Compound & Space group & Theory & Remark & Heat of formation [eV/atom] & experimental value \\
\hline
ordered Mg$_{0.25}$Zn$_{0.75}$Se$_{0.25}$Te$_{0.5}$S$_{0.25}$ & Pm & WC & - & -0.6 & - \\
NaCsAsH & P3m1 & PET-OMat-S (machine-learned potential) & - & -0.4 & - \\
Al$_{2}$GaPdIr$_{2}$Ti$_{3}$ & Amm2 & LDA & doubtful: it includes the strain energy of another functional's geometry & -0.8 & - \\
Sn$_{2}$HfO$_{6}$ & P$\bar{3}$1m & SevenNet-l3i5 (machine-learned potential) & - & -2.2 & - \\
CdCaC$_{4}$N$_{4}$S$_{4}$ & C2 & GGA-PBEsol & - & -0.1 & - \\
ZrHf$_{3}$CN$_{3}$ & Pm$\bar{3}$m & OFR2 & - & -1.8 & - \\
AlNbO4 & Cmmm & r²SCAN & - & -3.1 & - \\
SnZrFeLiO$_{6}$ & R3 & r²SCAN & not the ground state & -2.3 & - \\
fergusonite NbYO$_{4}$ & - & LDA & - & -3.5 & - \\
Al$_{4}$ZnSi & I4$_{1}$/amd & GGA-PBEsol & - & 0.1 & - \\
Y$_{2}$H$_{2}$TeSe$_{3}$ & Pm & rVV10 & - & -1.0 & - \\
Zr$_{4}$CN & Cmmm & GGA-PBEsol & - & -1.0 & - \\
Ir$_{3}$NaB & P6/mmm & LDA & - & 0.1 & - \\
PtPdGe$_{2}$ & Pmn2$_{1}$ & r²SCAN & - & -0.5 & - \\
TiWN & C2/m & r²SCAN & - & -0.8 & - \\
Cu$_{3}$Sr$_{2}$O$_{5}$ & Cmmm & HSE & - & -1.4 & - \\
VCdBr4 & C2/m & rVV10 & - & -1.1 & - \\
Hf3ZrTi2N6 & P4/mmm & HSE & - & -1.8 & - \\
ordered CuCd$_{0.5}$Zn$_{0.5}$O$_{2}$ & I$\bar{4}$2m & RPA@r2SCAN & doubtful: it includes the strain energy of another functional's geometry & -1.0 & - \\
CdSb2PbO6 & R3 & r²SCAN & - & -1.2 & - \\
SnRu$_{3}$Sc$_{2}$ & P$\bar{3}$m1 & rev-vdW-DF2 & doubtful: it includes the strain energy of another functional's geometry & -0.5 & - \\
RhCuAl & P-3m1 & SevenNet-0 (machine-learned potential) & - & -0.6 & - \\
ordered In$_{0.5}$Al$_{0.25}$Ga$_{0.25}$P$_{0.5}$Sb$_{0.5}$ & Pm & HSE & - & -0.3 & - \\
Ta3RuCN3 & Pm & r²SCAN & - & -0.8 & - \\
Zn$_{2}$Sr$_{2}$O$_{2}$SeTe & P3m1 & WC & doubtful: it includes the strain energy of another functional's geometry & -1.7 & - \\
Al$_{2}$IrRhBa & I$\bar{4}$m2 & HSE & doubtful: it includes the strain energy of another functional's geometry & -0.8 & - \\
Heusler Rh$_{2}$MnGe & - & RPA@PBEsol & doubtful: it includes the strain energy of another functional's geometry & -0.5 & - \\
CsSr2O6I & R3 & r²SCAN & - & -1.8 & - \\
GaAsO$_{4}$ & Cmmm & SevenNet-0 (machine-learned potential) & - & -1.5 & GaAsO4 (P3121): formation enthalpy = -240.6 kcal/mol (298 K) \\
Tl$_{2}$Te$_{5}$ & I4/m & r²SCAN & - & -0.1 & - \\
Sb$_{2}$O$_{2}$S & C2/c & r²SCAN & - & -0.9 & - \\
monoclinic BiBaO$_{3}$ & C2/m & MACE-MPA-0 (machine-learned potential) & - & -2.0 & - \\